Computed values

GGA-PBE run on AsBaCl [#62] finished: density ρ = 4.59 g/cc, energy relative to the most stable decomposition products = 77 meV per atom, cohesive energy of the solid = 3.74 eV atom⁻¹
r²SCAN run on lead tungsten oxide (Pb₃WO₆) [#7] finished: density ρ = 9.19 g/cc, energy relative to the most stable decomposition products = 30 meV per atom, cohesive energy of the solid = 5.07 eV atom⁻¹
r²SCAN run on CsF₃MoO₂ [#74] finished: density ρ = 4.11 g/cc, cohesive energy of the solid = 4.80 eV atom⁻¹; vs experimental value: CsF3MoO2 (phase not stated): density = 4.21 g/cm³ (X-ray density, powder X-ray diffraction)
r²SCAN run on V-Al compound V₄Al [#166] finished: density ρ = 5.43 g/cc, energy relative to the most stable decomposition products = 12 meV per atom, cohesive energy of the solid = 4.67 eV atom⁻¹, DOS(E_F) = 0.59 per eV per atom
r²SCAN run on nickel gold silicide (Ni₄Au₂Si₇) [#12] finished: density ρ = 7.65 g/cc, energy relative to the most stable decomposition products = -3 meV per atom, cohesive energy of the solid = 4.81 eV atom⁻¹, DOS(E_F) = 0.14 per eV per atom
r²SCAN run on cesium lutetium hafnium oxide (CsLuHfO₄) [#2] finished: density ρ = 6.89 g/cc, energy relative to the most stable decomposition products = 28 meV per atom, cohesive energy of the solid = 6.58 eV atom⁻¹
r²SCAN+rVV10 run on yttrium copper telluride (YCu₃Te₃) [#148] finished: density ρ = 6.71 g/cc, energy relative to the most stable decomposition products = 45 meV per atom, cohesive energy of the solid = 4.06 eV atom⁻¹; vs experimental value: YCu3Te3 (trigonal, P-3): density = 6.4 g/cm³ (directly measured, not X-ray)
r²SCAN run on FeBe3 [P63/mmc] finished: density ρ = 4.02 g/cc, energy relative to the most stable decomposition products = 76 meV per atom, cohesive energy of the solid = 4.11 eV atom⁻¹, DOS(E_F) = 0.20 per eV per atom
r²SCAN+rVV10 run on B2O3 [P63/m] finished: density ρ = 2.10 g/cc, cohesive energy of the solid = 6.76 eV atom⁻¹; vs experimental value: B2O3 (amorphous, glass): density = 1.83 g/cm³ (water-free reference density); B2O3 (phase not stated): cohesive energy = 6.18 eV per atom
r²SCAN run on cesium nickel germanide (Cs₃NiGe₅) [#155] finished: density ρ = 4.91 g/cc, energy relative to the most stable decomposition products = 150 meV per atom, cohesive energy of the solid = 3.02 eV atom⁻¹, DOS(E_F) = 0.37 per eV per atom
r²SCAN+rVV10 run on AlCl₅NP [#2] finished: density ρ = 2.00 g/cc, energy relative to the most stable decomposition products = 54 meV per atom, cohesive energy of the solid = 3.59 eV atom⁻¹; vs experimental value: AlCl5NP (phase not stated): density = 1.91 g/cm³ (single crystal, triclinic, X-ray density)
rev-vdW-DF2 run on MoTe4Br [P-1] finished: density ρ = 6.28 g/cc, energy relative to the most stable decomposition products = -5 meV per atom
r²SCAN run on calcium manganese copper silicide (Ca₂MnCuSi₂) [#115] finished: density ρ = 3.52 g/cc, energy relative to the most stable decomposition products = 17 meV per atom, cohesive energy of the solid = 3.90 eV atom⁻¹, DOS(E_F) = 0.27 per eV per atom
r²SCAN run on RuGa2 [P6222], no spin finished: density ρ = 9.50 g/cc, cohesive energy of the solid = 4.40 eV atom⁻¹, DOS(E_F) = 0.005 per eV per atom
r²SCAN run on Li2AuAs [Cmcm] finished: density ρ = 6.74 g/cc, energy relative to the most stable decomposition products = -50 meV per atom, cohesive energy of the solid = 3.00 eV atom⁻¹, DOS(E_F) = 0.02 per eV per atom
GGA-PBEsol run on SnMo6S8 [R-3] finished: density ρ = 5.88 g/cc, DOS(E_F) = 0.54 per eV per atom
GGA-PBE run on La-Zn compound LaZn₅ [#191] finished: density ρ = 7.00 g/cc, energy relative to the most stable decomposition products = 1 meV per atom, cohesive energy of the solid = 1.94 eV atom⁻¹, DOS(E_F) = 0.38 per eV per atom
GGA-PBE run on lithium titanium chloride (LiTi₂Cl₆) [#43] finished: density ρ = 2.56 g/cc, energy relative to the most stable decomposition products = 48 meV per atom, cohesive energy of the solid = 3.94 eV atom⁻¹
r²SCAN+U run on Sr2NiPoO6 [Fm-3m] finished: density ρ = 6.77 g/cc, energy relative to the most stable decomposition products = 30 meV per atom
r²SCAN run on double perovskite AgCs₂F₆In [#225] finished: density ρ = 5.39 g/cc, energy relative to the most stable decomposition products = -56 meV per atom, cohesive energy of the solid = 3.83 eV atom⁻¹
r²SCAN run on Y-Ni-Pt compound Y₂NiPt [#26] finished: density ρ = 8.46 g/cc, energy relative to the most stable decomposition products = -6 meV per atom, cohesive energy of the solid = 5.51 eV atom⁻¹, DOS(E_F) = 0.67 per eV per atom
r²SCAN run on CuFe3O6 [Pc] finished: density ρ = 5.53 g/cc, energy relative to the most stable decomposition products = 20 meV per atom, cohesive energy of the solid = 4.90 eV atom⁻¹
r²SCAN run on ZrTa2ReOs2 [Pmma] finished: density ρ = 17.10 g/cc, energy relative to the most stable decomposition products = 31 meV per atom, cohesive energy of the solid = 8.04 eV atom⁻¹, DOS(E_F) = 0.44 per eV per atom
GGA-PBE run on magnesium vanadium oxide (MgVO₃) [#2] finished: density ρ = 4.03 g/cc, energy relative to the most stable decomposition products = 66 meV per atom, cohesive energy of the solid = 5.74 eV atom⁻¹, DOS(E_F) = 0.27 per eV per atom